alpha-RbN3 was studied in r2SCAN meta-GGA, where its depth of the hole polaron level equals 1.36 eV and its hole self-trapping energy equals 0.548 eV.
Mg2Te3O8 (space group C2/c, no. 15) was studied in a fit to the RPA's screening (on r²SCAN's bands), where its inverse screening length equals 1.32 Å⁻¹.
Within HSE06 hybrid DFT, BaAlGeH (space group P3m1, no. 156) is found to have a calculated minimum vertical gap between the valence and conduction bands of 1.64 eV and a calculated band gap including spin-orbit coupling of 1.15 eV.
Within r2SCAN meta-GGA, YRu3Si2 (space group P6/mmm) (remark: the magnetic order is undecided) is found to have a net magnetic moment μ of 0.2 μB per atom.